DFT results

borosilicate glass with an atomic ratio B:Si = 4:15 (modeled as Si<sub>30</sub>B<sub>8</sub>O<sub>72</sub>), reaction B-O + HF → B-F + H-O of one molecule with one B-O bond, at the bond with the lowest transition state found
functional: r2SCAN on r2SCAN+rVV10 geometries
remark: barely checked against measurements; the glass is a bond-switching model; probably about 0.2 eV too low, to judge by coupled cluster on molecules
energy barrier relative to the most stable pre-reaction complex at the bond: 0.88 eV

amorphous HfO2 with 6.7 OH per nm², reaction Ru(EtCp)2 → Ru(EtCp)* + EtCp* (Ru(EtCp)2 = bis(ethylcyclopentadienyl)ruthenium), 1.19 nm² cell
functional: r2SCAN+rVV10
remark: this method missed its lab check on barriers; crowded by its periodic images; one patch of a glass that a learned potential made; the saddle may be that of another motion
activation barrier from the adsorbed state: 3.12 eV

α-cristobalite SiO2(101) with 4.9 F per nm², etch step (*O)SiF3 + CHF3(g) → *OCHF2 + SiF4(g) (CHF3 breaking the last Si-O back bond; once the site has reacted with 2 HF), 1.63 nm² cell
functional: rev-vdW-DF2//r2SCAN+rVV10
remark: r2SCAN+rVV10 missed its lab check on barriers
activation energy from the adsorbed state: 2.42 eV
barrier height relative to the separated reactants: 2.26 eV
backward barrier from the surface-bound products: 2.49 eV
overall energy barrier (largest increase from any state to a subsequent one, including desorption): 2.42 eV

hydroxylated rutile-SnO<sub>2</sub>(110) carrying 4.7 terminal OH nm⁻² and 4.7 bridging OH nm⁻², reaction O-H* + MoO2Cl2 → O-MoO2Cl* + HCl (first ligand exchange), 1.29 nm² cell
functional: r2SCAN+rVV10
remark: this method missed its lab check on barriers; sensitive to the slab's thickness
activation energy from the adsorbed state: 0.82 eV
transition state energy with respect to the isolated reactants: -0.22 eV
backward barrier from the adsorbed products: 0.14 eV
overall energy barrier including desorption (largest rise from any state to a later one): 0.83 eV

(0001) face of beta-Si<sub>3</sub>N<sub>4</sub> carrying 6.0 OH and 6.0 NH groups per square nanometer, etch step (*N)2(*NH)SiF + H2O(g) → (*N)(*NH)SiF(OH) + *NH (H2O breaking the Si-N back bond (to *N)), 1.50 nm² cell
functional: RPBE//r2SCAN+rVV10
remark: r2SCAN+rVV10 missed its lab check on barriers; a higher saddle may lie on the way; the saddle covers only a later part of the step; the saddle may be that of another motion; the surface is metastable, as it has a lower form
activation energy from the adsorbed state: 1.93 eV
barrier height relative to the separated reactants: 1.76 eV

2×1-reconstructed Si(001), otherwise H-terminated, reaction SiHCl* → Si* + HCl(g) (elimination from an adsorbed fragment; the group's Cl leaves with one of its own H atoms) bridging the two atoms of one dimer (Si and Si), 2.36 nm² cell
functional: RPBE//r2SCAN+rVV10
remark: not checked against measurements
ΔE‡: 2.39 eV
backward barrier from the adsorbed products: 0.28 eV

W(110) (clean surface), reaction SiMe2Cl2 → SiC2H6* + Cl* + Cl* (SiMe2Cl2 = dichlorodimethylsilane), 1.13 nm² cell
functional: rev-vdW-DF2//r2SCAN+rVV10
remark: r2SCAN+rVV10 missed its lab check on barriers
activation barrier from the adsorbed state: 0.38 eV
TS energy relative to separated reactants: -0.30 eV

(2×1)-reconstructed Si<sub>0.5</sub>Ge<sub>0.5</sub>(100) surface with each dimer atom terminated by one fluorine atom, etch step (*Ge)(*GeF)(*Si)SiF + HF(g) → (*GeF)(*Si)SiF2 + *GeH (HF breaking the Si-Ge back bond), at the Si that starts bonded to F at 1.59, Si at 2.35, Ge at 2.39 and Ge at 2.47 Å, whose 2.39 Å bond breaks, 1.22 nm² cell
functional: r2SCAN+rVV10
remark: this method missed its lab check on barriers; one random arrangement of the alloy
activation energy from the adsorbed state: 1.54 eV
barrier height relative to the separated reactants: 0.97 eV
activation energy of the reverse reaction: 1.64 eV

hydroxylated (-111) surface of monoclinic ZrO<sub>2</sub>, bearing 4.5 bridging OH groups per square nanometre, reaction (O)2Zr(NEtMe)2* + H2O → (O)2Zr(NEtMe)(OH)* + HNEtMe (co-reactant's ligand exchange; following O-H* + Zr(NEtMe)4 → O-Zr(NEtMe)3* + HNEtMe and then O-H* + O-Zr(NEtMe)3* → (O)2Zr(NEtMe)2* + HNEtMe; the grafted Zr is bonded to four O of the surface), 1.33 nm² cell
functional: rev-vdW-DF2//r2SCAN+rVV10
remark: r2SCAN+rVV10 missed its lab check on barriers; the reference surface relaxed to a lower form
activation barrier relative to an intermediate: 0.22 eV
transition state energy with respect to the isolated reactants: -1.06 eV
backward barrier from an intermediate: 0.27 eV
overall energy barrier including desorption (largest rise from any state to a later one): 2.04 eV

a-SiCN:H with 39 at.% H (modeled as Si<sub>36</sub>N<sub>22</sub>C<sub>28</sub>H<sub>54</sub>), reaction Si-N + HBr → Si-Br + H-N of one molecule with one Si-N bond, at one 1.77 Å bond picked as typical, with the attacked Si bonded to 1 N and 3 C, and the leaving N to 3 Si at angles of 113° and 119° to the bond
functional: r2SCAN+rVV10
remark: barely checked against measurements; the glass is a bond-switching model; probably about 0.2 eV too low, to judge by coupled cluster on molecules; the highest of 2 saddles; the molecule is no longer intact at the start
energy barrier relative to the most stable pre-reaction complex at the bond: 1.52 eV

hydroxylated wurtzite ZnO(0001), with 5.6 bridging OH per nm², reaction OH* + EtSH → SEt* + H2O (surface group's replacement), 1.08 nm² cell
functional: HSE06-D3(BJ)//r2SCAN+rVV10
remark: not checked against measurements; a higher saddle may lie on the way; the polar slab has an unscreened field; the product isn't quite the equation's; the saddle covers only a later part of the step
E<sub>a</sub> (relative to the path's starting point): 0.07 eV
transition state energy with respect to the isolated reactants: -1.96 eV
backward barrier from the adsorbed products: 0.01 eV
overall energy barrier including desorption (largest rise from any state to a later one): 1.12 eV

amorphous MoO3 with 4.1 OH per nm² (a model of molybdenum's native oxide), reaction [C4H9O3P]H* + HfCl4 → [C4H9O3P]HfCl3* + HCl at a full inhibitor layer of butylphosphonic acid (bound by BuPO3H2 + OH* → PC4H10O3* + H2O; 3.4 per nm²), 1.46 nm² cell
functional: optB88-vdW//r2SCAN+rVV10
remark: not checked against measurements; a structure isn't fully relaxed; from a constrained structure, not a true saddle; one patch of a glass that a learned potential made
activation barrier from the adsorbed state: 0.26 eV

otherwise clean 2×1 Si<sub>0.75</sub>Ge<sub>0.25</sub>(001), reaction H* + H* → H2(g) (recombinative desorption) at neighbouring atoms of two dimers in one row (Si-H and Si-H), 2.41 nm² cell
functional: HSE06-D3(BJ)//r2SCAN+rVV10
remark: r2SCAN+rVV10 missed its lab check on barriers; one random arrangement of the alloy
ΔE‡: 1.94 eV
backward barrier from the adsorbed products: 0.33 eV

amorphous Al<sub>2</sub>O<sub>3</sub> surface bearing 7.2 OH groups per nm², reaction OH* + phenol → OPh* + H2O, 1.11 nm² cell
functional: r2SCAN+rVV10
remark: this method missed its lab check on barriers; includes a surface proton's move; one patch of a glass that a learned potential made; the slab has a lower form
activation barrier from the adsorbed state: 0.84 eV

clean (0001) surface of Ru, reaction SiH2Cl* → SiH2* + Cl* (further dissociation; following SiH2Cl2 → SiH2Cl* + Cl*; the grafted Si is bonded to three Ru of the surface), 1.01 nm² cell
functional: RPBE//r2SCAN+rVV10
remark: not checked against measurements; a ligand had already left the adsorbed group, unlike in the equation; the starting fragment isn't quite the equation's
ΔE‡: 0.53 eV
reverse reaction barrier: 0.40 eV

bare AlN(10-10), etch step Br2(g) → Br (on 1 Al and 1 N) + Br (on 1 Al) (Br2 breaking its Br-Br bond), 0.93 nm² cell
functional: r2SCAN+rVV10
remark: not checked against measurements; a lower path may exist
activation energy from the adsorbed state: 0.09 eV
barrier height relative to the separated reactants: -1.50 eV
activation energy of the reverse reaction: 1.24 eV